First-principles data

When the (11-20) surface of Co₅Fe (P-6m2) (6.1 Å film) is calculated with r²SCAN, the theoretical band gap is 0.00 eV.